Calculated properties

| crystal | symmetry | functional | energy relative to the R32 structure [meV/atom] |
|---|---|---|---|
| TiAlO3 (titanium aluminum oxide) | R-3, #148 | SevenNet-0 (machine-learned potential) | -17.88 |